DFT results

compound	space group	case	functional	remark	result
CsCoCl3·2H2O	Pcca, orthorhombic	-	HSE06 hybrid DFT	-	electronic permittivity 2.69; refractive index 1.64; birefringence 0.090; reflectance below the gap 0.059; electronic polarisability 15.7 Å³ per formula unit
Cu2MgO4	R3m, rhombohedral	temp. 300 K	r2SCAN meta-GGA	-	frequency below which heat is carried in 100 nm grains (50%) 92 cm-1; frequency below which heat is carried in 100 nm grains (90%) 230 cm-1
Sr2Ca2Sb2S	I4/mmm, tetragonal	-	r²SCAN+rVV10	without LO-TO splitting	highest zone-center phonon frequency 419 cm⁻¹
TiAuIn	F-43m, cubic	temp. 300 K	r2SCAN meta-GGA	-	frequency below which heat is carried (50%) 40 cm-1; frequency below which heat is carried (90%) 95 cm-1
Sr3CaCu2O6	Cm, monoclinic	-	r2SCAN meta-GGA	without LO-TO splitting	highest zone-center phonon frequency 561 cm⁻¹
Fe3BO6	Pnma, orthorhombic	-	r²SCAN+U and HSE06	-	static dielectric constant 16.1
Ag2ZnF5	Cc, monoclinic	-	HSE06 hybrid DFT	-	electronic permittivity 6.27; refractive index 2.50; birefringence 1.175; reflectance below the gap 0.184; electronic polarisability 16.5 Å³ per formula unit
kesterite Ag2ZnGeS4	-	-	r2SCAN meta-GGA	-	elastic constant (C16) -0.5 GPa
BiMg2InO6	R3, rhombohedral	-	r2SCAN meta-GGA	-	rms displacement along one axis at 0 K (Bi) 0.026 Å; rms displacement along one axis at 0 K (Mg) 0.049 Å; rms displacement along one axis at 0 K (In) 0.032 Å; rms displacement along one axis at 0 K (O) 0.053 Å
ZnNi2WO6	R3, rhombohedral	-	r²SCAN+U and HSE06	-	elastic constant (C11) 244 GPa; elastic constant (C12) 102 GPa; elastic constant (C13) 63.3 GPa; elastic constant (C33) 190 GPa; elastic constant (C44) 36.6 GPa; elastic constant (C14) 19.9 GPa
LaGa2Al2	I4/mmm, tetragonal	-	r2SCAN meta-GGA	-	percent change of axes for 1 percent of volume (a) 0.34; percent change of axes for 1 percent of volume (c) 0.33
lithium hexafluorobismuthate (LiBiF6)	R-3, rhombohedral	mobile holes (h⁺)	r²SCAN + spin-orbit coupling	The holes are so heavy that they may hop rather than move in bands, which the calculation assumes	highest power factor over relaxation time (300 K) 16 ×10¹⁰ W/(m K² s); highest power factor over relaxation time (600 K) 14 ×10¹⁰ W/(m K² s); highest power factor over relaxation time (900 K) 12 ×10¹⁰ W/(m K² s)
niobium(IV) oxide (NbO2)	P21/c, monoclinic	conduction electrons	r²SCAN + spin-orbit coupling	The undoped crystal's own electrons and holes change the coefficient by 10 μV/K or more up to 10¹⁸ per cm³ at 300 K, up to 10²⁰ at 600 K and up to 10²⁰ at 900 K, and the second set's often at heavier doping and lower temperature too. Those values hang on the gap, and on giving electrons and holes the same relaxation time. r2SCAN usually makes a gap too narrow. HSE06 gives these bands a gap of 0.99 eV	Seebeck coefficient at 300 K (doping 1e+18 per cm³) -634 μV/K; Seebeck coefficient at 300 K (doping 1e+19 per cm³) -489 μV/K; Seebeck coefficient at 300 K (doping 1e+20 per cm³) -292 μV/K; Seebeck coefficient at 300 K (doping 1e+21 per cm³) -99 μV/K
In2HfS3	P21/m	-	HSE06 + spin-orbit coupling	-	undoped Seebeck coefficient (best conducting, 300 K) 199 μV/K; undoped Seebeck coefficient (best conducting, 600 K) 124 μV/K; undoped Seebeck coefficient (best conducting, 900 K) 93 μV/K; undoped Seebeck coefficient (second, 300 K) -270 μV/K; undoped Seebeck coefficient (second, 600 K) -205 μV/K; undoped Seebeck coefficient (second, 900 K) -188 μV/K
Y2V2O7	P-1, triclinic	-	r²SCAN+U and HSE06	-	strongest infrared line 561 cm-1; strongest infrared line's intensity 2284 km/mol; total infrared intensity 13696 km/mol; highest polar longitudinal frequency 888 cm-1
LaScGeO5	C2/c, monoclinic	conduction electrons	r²SCAN + spin-orbit coupling	-	Seebeck coefficient at 300 K (doping 1e+18 per cm³) -418 μV/K; Seebeck coefficient at 300 K (doping 1e+19 per cm³) -226 μV/K; Seebeck coefficient at 300 K (doping 1e+20 per cm³) -77 μV/K; Seebeck coefficient at 300 K (doping 1e+21 per cm³) -12 μV/K
TaSe3	P21/m	at 600 K	r²SCAN+rVV10	-	median speed (heat carriers along the worst direction) 1.1 km/s; median lifetime (heat carriers along the worst direction) 39 ps
Rb2SiAs2	Ibam, orthorhombic	temp. 600 K	r²SCAN+rVV10	-	frequency below which heat is carried (50%) 33 cm-1; frequency below which heat is carried (90%) 175 cm-1
LaGa3(BO3)4	R32, rhombohedral	-	r2SCAN meta-GGA	-	mean on site force constant (La) 218 N/m; mean on site force constant (Ga) 270 N/m; mean on site force constant (B) 617 N/m; mean on site force constant (O) 347 N/m
ilmenite-type zinc metatitanate	-	-	r2SCAN meta-GGA	-	band gap's slope at 300 K (by thermal expansion) -0.02 meV/K; band gap's zero point shift (by thermal expansion) -4 meV; band gap's shift at 300 K (by thermal expansion) -7 meV
Rb3In(IO3)6	P-1, triclinic	-	r2SCAN meta-GGA	-	computed band gap 3.38 eV
alpha-molybdic oxide	Pnma, orthorhombic	-	r²SCAN+rVV10	-	isochoric specific heat at 298 K 0.498 J/(g K)
IrSb2	P21/c, monoclinic	temp. 300 K	r2SCAN meta-GGA	-	lattice thermal conductivity 18 W/(m K); isotopically pure lattice thermal conductivity 19 W/(m K); lattice thermal conductivity in 100 nm grains 8.7 W/(m K); lattice thermal diffusivity 10 mm²/s; isochoric heat capacity 1.77 MJ/(m³ K); heat capacity weighted anharmonic linewidth percent of frequency 0.23
NH6PO4	I-42d	electrons	HSE06 + spin-orbit coupling	-	Seebeck coefficient at 300 K (doping 1e+18 per cm³) -409 μV/K; Seebeck coefficient at 300 K (doping 1e+19 per cm³) -218 μV/K; Seebeck coefficient at 300 K (doping 1e+20 per cm³) -71 μV/K